Relaxed structures from a DFT study of a Si vacancy near the interface of Hf0.5Zr0.5O2/SiO2 on Si(001)

They can include metastable forms and reference structures, such as a clean host or a free molecule. Learned potentials proposed many of the starting structures, and made any amorphous part.

A periodic cell (H4Hf17O130Si121Zr16, net moment 2 μB), relaxed in HSE06:
288
Lattice="10.8885 0 0 0 10.8885 0 1.0861 -0.355 38.0228" pbc="T T T"
O 2.857 2.726 0.17
O 8.325 8.12 0.228
Si 4.033 3.851 0.303
Si 9.47 9.27 0.278
Si 1.599 1.727 0.433
Si 2.014 7.057 0.389
Si 4.113 9.397 0.449
Si 7.21 6.977 0.515
Si 7.511 1.803 0.591
Si 9.179 3.578 0.637
Si 2.832 0.058 1.641
Si 0.25 8.15 1.558
Si 8.489 0.021 1.727
Si 5.675 2.787 1.673
Si 3.027 5.462 1.734
Si 8.312 5.39 1.821
Si 5.642 8.199 1.766
Si 0.105 2.761 1.868
Si 4.273 1.389 2.998
Si 9.793 6.799 3.014
Si 1.532 9.534 3.016
Si 1.559 4.157 3.088
Si 4.345 6.804 3.14
Si 7.044 9.581 3.065
Si 9.786 1.296 3.209
Si 6.925 4.111 3.177
Si 5.638 0.039 4.395
Si 2.927 2.746 4.4
Si 2.917 8.191 4.397
Si 8.413 8.174 4.384
Si 8.35 2.713 4.452
Si 0.216 5.488 4.459
Si 0.259 10.839 4.509
Si 5.642 5.473 4.553
Si 1.607 1.37 5.81
Si 6.982 1.378 5.801
Si 4.242 4.104 5.828
Si 9.725 4.096 5.796
Si 1.583 6.843 5.797
Si 7.051 6.849 5.815
Si 4.292 9.547 5.766
Si 9.743 9.502 5.816
Si 8.362 0.002 7.12
Si 0.213 2.733 7.142
Si 5.676 8.221 7.131
Si 2.965 0.007 7.17
Si 5.626 2.75 7.151
Si 2.911 5.488 7.166
Si 8.376 5.466 7.177
Si 0.22 8.151 7.173
Si 4.315 1.384 8.534
Si 9.715 1.363 8.471
Si 1.565 4.122 8.491
Si 6.883 4.202 8.507
Si 9.746 6.81 8.547
Si 1.686 9.416 8.501
Si 7.027 9.55 8.505
Si 11.099 -0.066 9.815
Si 2.95 2.792 9.838
Si 8.303 2.751 9.849
Si 5.446 5.639 9.843
Si 3.152 7.972 9.819
Si 5.697 0.024 9.871
Si 11.103 5.439 9.887
Si 8.363 8.18 9.878
Si 1.564 1.367 11.058
Si 9.677 4.086 11.189
Si 1.63 6.798 11.199
Si 6.948 6.832 11.204
Si 4.381 9.484 11.175
Si 7.024 1.367 11.283
Si 4.298 4.142 11.262
Si 9.718 9.533 11.255
Si 2.959 0.049 12.368
Si 11.055 2.642 12.422
Si 5.671 2.742 12.636
Si 2.952 5.502 12.638
Si 8.312 5.455 12.551
Si 11.129 8.167 12.55
Si 8.339 -0.036 12.69
Si 5.701 8.194 12.66
Si 1.511 4.027 13.717
Si 1.67 9.595 13.739
Si 4.267 1.303 13.887
Si 9.785 1.324 13.928
Si 9.72 6.816 13.892
Si 7 4.122 14.018
Si 4.259 6.924 14.056
Si 7.018 9.495 14.168
Si 10.907 5.179 15.049
Si 2.618 2.504 15.057
Si 0.56 0.176 15.158
Si 8.71 2.965 15.185
Si 3.289 8.784 15.219
Si 5.099 10.417 15.221
Si 5.859 5.773 15.318
Si 8.255 7.851 15.459
O 1.571 1.375 15.599
O 9.812 4.093 15.661
O 7.077 6.767 15.752
H 0.795 5.819 16.132
O 3.058 3.305 16.401
O 8.164 2.198 16.52
H 5.355 -0.017 16.618
O 11.21 10.245 16.56
O 5.137 5.417 16.732
O 2.51 8.676 16.69
O 8.93 8.093 16.945
Si 1.3 9.375 17.538
Si 2.59 3.386 17.948
O 6.483 3.563 17.914
Si 7.866 2.73 18.019
O 10.049 5.931 18.004
O 1.074 3.999 18.067
Si 5.319 4.657 18.136
Si 9.805 7.52 18.198
O 11.243 8.256 18.22
O 9.232 3.492 18.489
O 2.654 1.915 18.583
O 3.828 4.213 18.621
Si 10.51 4.508 18.643
O 1.969 10.277 18.701
O 7.47 1.527 18.995
O 5.932 5.578 19.319
Si 2.06 0.773 19.54
O 9.035 7.77 19.633
O 11.444 1.264 19.919
O 6.649 10.111 20.005
O 10.726 4.738 20.219
Si 7.525 0.575 20.286
O 9.115 0.27 20.482
Si 6.376 5.221 20.836
O 2.929 0.615 20.886
Si 10.382 1.04 21.089
O 7.825 4.582 21.114
Si 9.213 8.016 21.232
Hf 6.001 8.826 21.333
O 5.287 4.188 21.483
O 6.362 6.696 21.528
O 10.389 8.968 21.608
O 7.067 1.241 21.674
O 3.266 5.788 21.722
Zr 9.73 4.491 21.839
O 10.032 2.428 21.92
O 4.155 8.264 21.94
O 7.868 8.594 22.042
O 9.337 6.613 22.09
O 2.861 3.178 22.212
Si 3.898 4.395 22.247
O 1.565 7.715 22.202
O 11.029 0.299 22.379
Si 3.03 7.213 22.428
O 5.435 10.279 22.625
Hf 3.137 1.071 22.799
O 11.288 4.811 23.187
Zr 0.699 9.25 23.161
O 2.594 9.997 23.314
Zr 7.591 6.661 23.366
Hf 6.586 0.881 23.57
O 4.886 1.945 23.61
O 1.591 1.846 23.76
O 3.849 4.619 23.902
O 6.472 5.044 23.875
Hf 10.439 1.574 23.985
O 8.412 2.004 24.043
O 8.86 4.9 23.974
O 3.352 7.23 24.098
O 5.886 7.634 24.101
Hf 1.851 3.852 24.225
Zr 4.446 9.225 24.176
O 11.474 7.854 24.72
O 10.636 -0.227 24.798
Zr 10.431 6.046 24.785
O 8.728 7.467 24.834
O 6.242 10.187 24.946
Hf 5.045 5.949 25.045
O 3.712 0.345 25.13
Zr 7.512 3.643 25.075
O 11.006 3.088 25.31
O 1.39 5.503 25.5
O 6.575 1.714 25.568
Zr 4.539 2.217 25.771
O 2.708 3.032 25.95
O 5.589 4.045 25.986
Hf 2.154 7.339 26.072
O 3.705 8.79 26.084
O 6.707 6.292 26.383
O 3.764 6.063 26.572
O 8.63 9.771 26.588
O 9.793 6.017 26.662
Zr 6.835 -0.233 26.817
Hf 8.309 7.598 26.843
Hf 10.54 10.461 26.846
O 1.469 0.798 26.93
O 1.275 9.14 26.938
O 7.99 3.767 26.974
Zr 3.029 10.489 26.976
O 9.945 1.488 27.126
Hf 0.933 2.736 27.216
O 4.713 0.913 27.402
O 6.531 8.823 27.631
Zr 6.503 4.943 27.954
O 1.9 6.892 28.112
O 9.967 7.934 28.108
O 7.276 1.162 28.236
O 10.393 3.94 28.268
O 2.251 3.78 28.394
Hf 8.879 2.525 28.462
O 4.917 3.682 28.519
Zr 3.359 5.49 28.565
O 8.029 6.19 28.608
Hf 9.962 5.881 28.824
O 5.209 6.421 28.917
O 10.619 10.346 28.936
O 2.775 9.719 28.958
Zr 11.713 8.53 29.058
Zr 5.61 1.904 29.27
O 0.917 1.882 29.444
O 7.3 3.481 29.484
Hf 5.782 8.349 29.466
O 5.41 10.48 29.705
O 3.742 1.517 29.967
O 11.072 6.949 30.198
O 9.255 1.883 30.345
Hf 2.36 2.975 30.285
O 2.905 5.106 30.45
O 7.385 8.226 30.466
Hf 3.618 10.376 30.596
Zr 10.887 0.5 30.663
O 9.555 4.67 30.832
O 4.431 8.495 30.981
O 0.898 9.372 30.972
O 5.85 2.52 31.334
Zr 7.924 3.262 31.49
O 1.974 0.865 31.684
O 1.064 3.7 31.737
Si 7.726 8.432 32.028
O 3.511 3.391 32.149
Si 10.59 4.512 32.05
O 7.091 4.957 32.183
Hf 11.173 7.876 32.231
O 2.413 7.226 32.344
O 9.186 7.875 32.284
O 9.891 0.134 32.378
O 7.482 9.979 32.402
Si 4.835 2.613 32.607
Zr 2.523 5.196 32.557
O 7.819 1.73 32.722
O 11.242 5.828 32.704
O 3.229 9.856 32.776
O 6.529 7.62 32.86
Si 8.419 0.271 33.022
O 4.27 1.133 32.984
Hf 4.076 7.972 33.042
Si 2.761 0.489 33.077
O 4.758 5.979 33.053
O 9.795 3.61 33.174
Si 6.403 5.972 33.2
O 5.433 3.327 33.945
O 11.198 8.724 34.025
O 1.938 0.794 34.397
O 2.454 5.247 34.511
O 8.264 0.089 34.642
O 7.209 5.863 34.611
Si 10.005 3.451 34.83
O 3.434 7.656 34.904
O 11.526 2.892 35.182
O 8.813 2.518 35.349
O 3.495 2.542 35.433
O 9.647 4.919 35.392
O 9.281 7.472 35.35
Si 1.969 1.954 35.541
Si 5.118 2.806 35.473
Si 2.468 6.498 35.536
Si 10.77 8.154 35.462
O 6.215 1.593 35.614
Si 8.504 6.072 35.581
Si 7.825 1.264 35.658
O 11.85 7.013 35.832
O 5.439 3.805 36.722
O 10.814 9.233 36.706
O 1.884 1.261 37.002
O 2.897 5.928 36.996
O 7.881 6.012 37.078
O 8.164 0.814 37.161
H 10.74 3.64 37.325
H 5.844 9.617 37.262
O 4.117 7.91 38.001

A periodic cell (H4Hf17O130Si121Zr16), relaxed in HSE06:
288
Lattice="10.8885 0 0 0 10.8885 0 1.0861 -0.355 38.0228" pbc="T T T"
O 2.978 8.278 0.026
O 2.875 2.701 0.198
Si 4.035 3.843 0.33
O 8.317 8.116 0.258
Si 9.468 9.258 0.315
Si 1.986 7.047 0.428
Si 1.607 1.715 0.461
Si 4.099 9.377 0.486
Si 7.507 1.805 0.626
Si 7.23 6.953 0.558
Si 9.18 3.578 0.683
Si 0.221 8.132 1.633
Si 2.833 0.042 1.689
Si 5.674 2.796 1.716
Si 8.476 0.009 1.752
Si 3.024 5.459 1.756
Si 5.633 8.16 1.786
Si 0.115 2.757 1.894
Si 8.345 5.389 1.9
Si 4.272 1.387 3.034
Si 1.557 4.17 3.113
Si 1.534 9.504 3.068
Si 7.031 9.546 3.083
Si 9.784 1.286 3.216
Si 6.921 4.125 3.226
Si 4.337 6.788 3.183
Si 9.794 6.797 3.161
Si 5.635 0.007 4.404
Si 2.915 2.755 4.414
Si 8.36 2.711 4.459
Si 8.313 8.147 4.504
Si 2.927 8.167 4.47
Si 0.239 10.819 4.521
Si 0.31 5.499 4.582
Si 5.619 5.468 4.618
Si 7.016 1.317 5.769
Si 1.562 1.403 5.782
Si 9.71 4.122 5.802
Si 9.75 9.455 5.83
Si 4.272 9.569 5.813
Si 4.257 4.051 5.875
Si 1.761 6.788 6
Si 6.867 6.876 6.011
Si 8.375 -0.032 7.117
Si 2.917 0.073 7.131
Si 5.661 2.654 7.111
Si 11.072 2.742 7.134
Si 8.341 5.466 7.19
Si 0.245 8.122 7.19
Si 5.38 8.255 7.443
Si 3.188 5.401 7.486
Si 4.306 1.371 8.525
Si 9.705 1.355 8.46
Si 1.564 4.071 8.508
Si 6.947 4.055 8.461
Si 9.736 6.797 8.543
Si 1.603 9.543 8.459
Si 7.002 9.57 8.512
Si 3.244 8.226 9.547
Si 5.315 5.374 9.555
Si 11.035 -0.055 9.809
Si 8.342 2.721 9.841
Si 8.308 8.145 9.847
Si 5.722 0.072 9.88
Si 2.902 2.714 9.851
Si 11.129 5.447 9.863
Si 6.775 6.757 11.001
Si 1.764 6.851 11.006
Si 1.508 1.332 11.075
Si 4.377 9.547 11.14
Si 4.276 4.062 11.216
Si 9.681 4.102 11.161
Si 9.686 9.493 11.218
Si 7.055 1.377 11.286
Si 2.934 0.043 12.363
Si 11.032 2.653 12.416
Si 8.211 5.454 12.423
Si 11.181 8.142 12.43
Si 2.971 5.519 12.533
Si 5.668 2.724 12.615
Si 5.658 8.15 12.555
Si 8.34 -0.065 12.663
Si 1.521 4.058 13.652
Si 9.685 6.805 13.74
Si 1.648 9.568 13.71
Si 4.261 1.295 13.864
Si 9.765 1.311 13.907
Si 6.984 4.123 13.972
Si 4.251 6.909 14.008
Si 6.995 9.446 14.08
Si 10.868 5.192 14.947
Si 2.618 2.524 15.01
Si 0.553 0.177 15.12
Si 8.694 2.965 15.143
Si 3.275 8.763 15.179
Si 5.092 10.38 15.162
Si 5.861 5.77 15.278
Si 8.268 7.837 15.382
O 1.561 1.393 15.524
O 9.806 4.093 15.592
O 7.104 6.742 15.69
H 0.705 5.901 16.025
O 3.043 3.313 16.365
O 8.147 2.219 16.489
O 11.228 10.269 16.538
H 5.391 -0.081 16.559
O 5.151 5.435 16.706
O 2.515 8.677 16.663
O 8.953 8.082 16.869
Si 1.31 9.386 17.511
Si 2.583 3.398 17.914
O 6.475 3.569 17.9
Si 7.861 2.742 17.994
O 1.07 4.017 18.032
O 10.05 5.943 17.981
Si 5.317 4.671 18.112
Si 9.805 7.534 18.154
O 11.242 8.273 18.187
O 9.229 3.506 18.452
O 2.639 1.929 18.558
O 3.822 4.226 18.582
Si 10.507 4.519 18.616
O 1.98 10.285 18.678
O 7.48 1.538 18.977
O 5.924 5.584 19.304
Si 2.058 0.782 19.518
O 9.038 7.794 19.593
O 11.44 1.259 19.906
O 6.64 10.13 19.994
O 10.721 4.736 20.195
Si 7.52 0.592 20.274
O 9.108 0.278 20.479
Si 6.376 5.228 20.821
O 2.93 0.632 20.865
Si 10.38 1.044 21.081
O 7.825 4.586 21.096
Si 9.215 8.025 21.199
Hf 6.002 8.837 21.32
O 5.288 4.197 21.475
O 6.362 6.702 21.515
O 10.395 8.967 21.591
O 7.06 1.26 21.662
O 3.271 5.799 21.719
Zr 9.733 4.5 21.823
O 10.036 2.436 21.909
O 4.16 8.275 21.941
O 7.872 8.603 22.015
O 9.331 6.619 22.057
O 2.864 3.189 22.205
Si 3.903 4.406 22.244
O 1.571 7.723 22.2
O 11.024 0.302 22.373
Si 3.037 7.222 22.428
O 5.445 10.284 22.621
Hf 3.135 1.081 22.78
O 11.289 4.817 23.18
Zr 0.701 9.256 23.151
O 2.596 10.011 23.305
Zr 7.595 6.668 23.351
Hf 6.588 0.892 23.562
O 4.881 1.945 23.605
O 1.593 1.855 23.749
O 3.854 4.628 23.899
O 6.477 5.054 23.875
Hf 10.442 1.583 23.979
O 8.416 2.013 24.038
O 8.863 4.91 23.961
O 3.357 7.239 24.098
O 5.891 7.641 24.098
Hf 1.854 3.86 24.22
Zr 4.45 9.235 24.174
O 11.477 7.862 24.717
O 10.642 -0.214 24.8
Zr 10.433 6.053 24.781
O 8.728 7.47 24.826
O 6.247 10.197 24.944
Hf 5.05 5.958 25.047
O 3.716 0.345 25.14
Zr 7.516 3.652 25.076
O 11.01 3.093 25.309
O 1.393 5.51 25.495
O 6.577 1.725 25.561
Zr 4.541 2.218 25.771
O 2.71 3.038 25.946
O 5.592 4.052 25.986
Hf 2.156 7.344 26.073
O 3.71 8.794 26.084
O 6.71 6.3 26.388
O 3.765 6.069 26.574
O 8.639 9.775 26.587
O 9.795 6.024 26.659
Zr 6.844 -0.227 26.816
Hf 8.316 7.601 26.841
Hf 10.549 10.47 26.848
O 1.479 0.805 26.94
O 1.28 9.145 26.944
O 7.993 3.772 26.977
Zr 3.037 10.491 26.984
O 9.954 1.495 27.135
Hf 0.938 2.743 27.217
O 4.72 0.921 27.407
O 6.54 8.834 27.64
Zr 6.506 4.948 27.958
O 1.9 6.895 28.115
O 9.972 7.936 28.113
O 7.281 1.169 28.236
O 10.398 3.946 28.272
O 2.257 3.783 28.399
Hf 8.884 2.532 28.47
O 4.924 3.687 28.527
Zr 3.362 5.497 28.571
O 8.035 6.194 28.611
Hf 9.968 5.888 28.83
O 5.213 6.429 28.922
O 10.627 10.35 28.942
O 2.783 9.719 28.969
Zr 11.716 8.534 29.067
Zr 5.615 1.908 29.277
O 0.922 1.888 29.458
O 7.306 3.486 29.494
Hf 5.79 8.356 29.478
O 5.415 10.485 29.717
O 3.748 1.521 29.977
O 11.075 6.954 30.207
Hf 2.367 2.981 30.292
O 9.257 1.883 30.352
O 2.909 5.113 30.457
O 7.387 8.228 30.487
Hf 3.623 10.378 30.609
Zr 10.892 0.503 30.672
O 9.562 4.668 30.847
O 4.443 8.499 30.998
O 0.901 9.375 30.984
O 5.857 2.524 31.348
Zr 7.93 3.263 31.503
O 1.981 0.864 31.699
O 1.076 3.703 31.749
Si 7.733 8.432 32.048
Si 10.599 4.512 32.064
O 3.521 3.397 32.157
O 7.107 4.954 32.219
Hf 11.18 7.88 32.248
O 9.194 7.875 32.297
O 9.9 0.139 32.392
O 2.422 7.229 32.363
O 7.493 9.979 32.426
Si 4.842 2.617 32.622
Zr 2.532 5.199 32.571
O 7.828 1.732 32.737
O 11.252 5.83 32.714
O 3.236 9.857 32.794
O 6.543 7.619 32.886
Si 8.43 0.274 33.041
O 4.274 1.138 32.998
Si 2.767 0.491 33.093
O 4.77 5.982 33.074
Hf 4.084 7.973 33.062
O 9.813 3.605 33.19
Si 6.415 5.971 33.231
O 5.433 3.329 33.965
O 11.192 8.721 34.048
O 1.947 0.793 34.416
O 2.467 5.245 34.527
O 8.277 0.096 34.663
O 7.212 5.864 34.65
Si 10.018 3.449 34.847
O 3.442 7.652 34.925
O 11.534 2.885 35.212
O 8.819 2.524 35.367
O 9.665 4.92 35.401
O 9.281 7.469 35.389
O 3.501 2.538 35.457
Si 5.123 2.805 35.493
Si 10.773 8.148 35.488
O 6.223 1.594 35.628
Si 1.976 1.946 35.566
Si 8.515 6.061 35.615
Si 2.474 6.494 35.557
Si 7.833 1.271 35.679
O 11.853 7.003 35.842
O 5.44 3.799 36.748
O 10.829 9.215 36.743
O 1.895 1.25 37.028
O 2.887 5.928 37.025
O 7.919 5.968 37.123
O 8.163 0.833 37.188
H 5.826 9.588 37.292
H 10.716 3.656 37.367

A periodic cell (H4Hf17O130Si121Zr16, charge -1, net moment 1 μB), relaxed in HSE06:
288
Lattice="10.8885 0 0 0 10.8885 0 1.0861 -0.355 38.0228" pbc="T T T"
O 2.949 8.333 0.013
O 2.821 2.759 0.172
O 8.282 8.145 0.227
Si 3.999 3.88 0.333
Si 9.43 9.293 0.308
Si 1.966 7.096 0.429
Si 1.567 1.759 0.464
Si 7.171 7.005 0.543
Si 4.059 9.44 0.492
Si 7.47 1.833 0.634
Si 9.133 3.612 0.68
Si 0.193 8.175 1.607
Si 2.796 0.108 1.7
Si 5.63 2.817 1.719
Si 8.445 0.043 1.758
Si 2.993 5.5 1.76
Si 5.592 8.224 1.786
Si 0.072 2.796 1.893
Si 8.265 5.427 1.867
Si 4.224 1.451 3.076
Si 1.519 4.203 3.117
Si 9.725 6.84 3.083
Si 1.499 9.558 3.051
Si 6.982 9.611 3.093
Si 9.753 1.322 3.228
Si 6.875 4.148 3.224
Si 4.306 6.834 3.181
Si 5.583 0.061 4.442
Si 2.88 8.219 4.446
Si 0.227 -0.023 4.531
Si 8.315 2.739 4.47
Si 2.891 2.842 4.481
Si 0.184 5.531 4.5
Si 8.31 8.203 4.452
Si 5.594 5.51 4.613
Si 1.57 1.408 5.824
Si 6.938 1.413 5.816
Si 9.687 4.128 5.81
Si 9.69 9.535 5.818
Si 4.258 9.562 5.833
Si 1.552 6.87 5.856
Si 6.942 6.893 5.93
Si 4.184 4.222 5.958
Si 8.334 0.039 7.124
Si 2.916 0.043 7.194
Si 5.589 2.781 7.178
Si 11.073 2.766 7.152
Si 8.339 5.485 7.2
Si 11.038 8.178 7.178
Si 5.511 8.215 7.339
Si 2.902 5.679 7.384
Si 9.668 1.411 8.479
Si 1.541 4.135 8.512
Si 6.91 4.166 8.537
Si 1.504 9.552 8.475
Si 7.031 9.573 8.511
Si 4.309 1.381 8.551
Si 9.734 6.798 8.566
Si 4.018 7.202 9.071
Si 11.015 -0.005 9.81
Si 2.946 2.789 9.842
Si 5.705 0.018 9.884
Si 8.296 2.75 9.868
Si 11.097 5.434 9.92
Si 5.556 5.548 9.933
Si 8.359 8.174 9.881
Si 1.794 6.836 10.93
Si 4.402 9.245 10.88
Si 1.592 1.314 11.041
Si 9.708 4.042 11.199
Si 7.045 1.337 11.283
Si 4.328 4.079 11.294
Si 7.04 6.773 11.253
Si 9.74 9.502 11.25
Si 3.014 10.742 12.181
Si 11.103 2.598 12.413
Si 11.238 8.091 12.413
Si 2.955 5.517 12.54
Si 5.686 2.679 12.644
Si 8.382 5.405 12.585
Si 5.706 8.164 12.577
Si 8.357 -0.076 12.672
Si 1.558 4.019 13.669
Si 1.708 9.536 13.664
Si 4.258 1.174 13.765
Si 9.815 6.798 13.85
Si 9.805 1.287 13.899
Si 7.022 4.07 14.017
Si 4.284 6.887 13.992
Si 7.025 9.451 14.119
Si 2.647 2.44 14.971
Si 10.958 5.146 15.024
Si 0.591 0.128 15.082
Si 8.752 2.933 15.166
Si 3.317 8.734 15.165
Si 5.11 10.366 15.169
Si 5.894 5.75 15.268
Si 8.301 7.819 15.401
O 1.579 1.343 15.543
O 9.852 4.066 15.645
O 7.134 6.721 15.7
H 0.847 5.759 16.125
O 3.106 3.218 16.341
O 8.224 2.162 16.517
O 11.25 10.2 16.497
H 5.343 -0.025 16.557
O 5.178 5.42 16.705
O 2.547 8.637 16.656
O 8.952 8.054 16.917
Si 1.332 9.341 17.482
Si 2.632 3.338 17.878
O 6.537 3.56 17.889
Si 7.91 2.713 17.996
O 1.12 3.965 18.036
O 10.088 5.906 18.002
Si 5.354 4.639 18.09
Si 9.835 7.498 18.161
O 11.272 8.235 18.191
O 9.275 3.466 18.491
O 2.675 1.882 18.556
O 3.867 4.165 18.56
Si 10.559 4.478 18.612
O 1.979 10.247 18.668
O 7.499 1.527 18.996
O 5.936 5.548 19.306
Si 2.069 0.742 19.499
O 9.077 7.754 19.615
O 11.455 1.237 19.898
O 6.662 10.11 20.004
O 10.769 4.702 20.2
Si 7.538 0.574 20.281
O 9.124 0.255 20.502
Si 6.382 5.2 20.819
O 2.931 0.596 20.86
Si 10.404 1.027 21.077
O 7.837 4.575 21.115
Si 9.232 7.998 21.211
Hf 6.013 8.809 21.312
O 5.296 4.172 21.484
O 6.36 6.674 21.518
O 10.389 8.961 21.626
O 7.07 1.242 21.668
O 3.278 5.782 21.724
Zr 9.755 4.484 21.804
O 10.051 2.416 21.913
O 4.167 8.259 21.946
O 7.877 8.563 22.017
O 9.357 6.597 22.079
O 2.862 3.175 22.199
Si 3.906 4.386 22.242
O 1.577 7.711 22.204
O 11.065 0.296 22.371
Si 3.043 7.207 22.429
O 5.474 10.251 22.622
Hf 3.126 1.069 22.763
O 11.292 4.801 23.184
Zr 0.713 9.247 23.16
Zr 7.598 6.639 23.344
O 2.613 9.997 23.311
Hf 6.591 0.874 23.559
O 4.877 1.916 23.595
O 1.602 1.848 23.762
O 3.857 4.604 23.9
O 6.476 5.031 23.881
Hf 10.448 1.574 23.973
O 8.421 1.995 24.043
O 8.865 4.892 23.974
O 3.36 7.22 24.1
O 5.895 7.618 24.099
Hf 1.855 3.85 24.226
Zr 4.46 9.217 24.172
O 11.479 7.854 24.721
O 10.644 -0.222 24.798
Zr 10.431 6.044 24.776
O 8.723 7.457 24.824
Hf 5.05 5.942 25.048
O 6.241 10.185 24.952
Zr 7.519 3.637 25.077
O 3.713 0.338 25.153
O 11.01 3.08 25.312
O 1.39 5.5 25.497
O 6.573 1.714 25.557
Zr 4.535 2.207 25.761
O 2.709 3.033 25.956
O 5.592 4.041 25.994
Hf 2.156 7.336 26.077
O 3.707 8.784 26.084
O 6.703 6.298 26.391
O 3.763 6.058 26.576
O 8.634 9.772 26.584
O 9.794 6.023 26.657
Zr 6.842 -0.226 26.818
Hf 8.313 7.596 26.836
Hf 10.545 10.465 26.849
O 1.473 0.799 26.943
O 1.279 9.142 26.944
O 7.99 3.77 26.979
Zr 3.034 10.486 26.981
O 9.946 1.489 27.139
Hf 0.935 2.737 27.222
O 4.715 0.927 27.41
O 6.529 8.839 27.64
Zr 6.502 4.948 27.959
O 1.899 6.894 28.116
O 9.97 7.938 28.105
O 7.274 1.172 28.239
O 10.393 3.946 28.271
O 2.248 3.783 28.403
Hf 8.88 2.532 28.472
O 4.915 3.701 28.538
Zr 3.362 5.492 28.576
O 8.032 6.195 28.608
Hf 9.965 5.889 28.827
O 5.209 6.435 28.924
O 10.619 10.35 28.941
O 2.777 9.722 28.971
Zr 11.712 8.535 29.067
Zr 5.605 1.913 29.279
O 0.91 1.89 29.455
O 7.299 3.487 29.491
Hf 5.776 8.364 29.475
O 5.407 10.499 29.719
O 3.735 1.531 29.974
O 11.068 6.958 30.202
Hf 2.35 2.986 30.299
O 9.25 1.888 30.353
O 2.893 5.117 30.458
O 7.377 8.243 30.476
Hf 3.613 10.391 30.61
Zr 10.88 0.506 30.674
O 9.551 4.678 30.838
O 4.429 8.512 30.993
O 0.888 9.381 30.983
O 5.841 2.535 31.346
Zr 7.917 3.274 31.504
O 1.965 0.878 31.693
O 1.057 3.71 31.752
Si 7.719 8.441 32.04
Si 10.582 4.523 32.063
O 3.503 3.405 32.158
O 7.082 4.968 32.195
O 9.179 7.879 32.285
Hf 11.166 7.891 32.252
O 9.884 0.147 32.391
O 2.406 7.239 32.355
O 7.481 9.986 32.422
Si 4.828 2.628 32.622
Zr 2.517 5.209 32.578
O 7.811 1.739 32.724
O 11.236 5.841 32.712
O 3.217 9.87 32.787
O 6.522 7.629 32.869
Si 8.414 0.284 33.043
O 4.26 1.145 32.987
Si 2.75 0.505 33.091
O 4.748 5.993 33.062
Hf 4.066 7.986 33.059
O 9.781 3.627 33.184
Si 6.394 5.981 33.215
O 5.418 3.344 33.96
O 11.171 8.744 34.038
O 1.925 0.813 34.407
O 2.449 5.272 34.527
O 7.194 5.875 34.626
O 8.252 0.112 34.661
Si 9.989 3.47 34.848
O 3.422 7.677 34.913
O 11.511 2.909 35.191
O 8.791 2.539 35.351
O 3.477 2.559 35.435
O 9.632 4.94 35.399
O 9.258 7.489 35.357
Si 5.101 2.826 35.496
Si 10.745 8.176 35.483
O 6.197 1.609 35.619
Si 1.952 1.969 35.561
Si 8.485 6.089 35.606
Si 2.454 6.523 35.56
Si 7.807 1.286 35.683
O 11.83 7.031 35.826
O 5.419 3.823 36.742
O 10.79 9.247 36.726
O 1.865 1.278 37.018
O 2.875 5.968 37.021
O 7.861 6.027 37.097
O 8.139 0.855 37.187
H 5.783 9.652 37.295
H 10.67 3.667 37.356
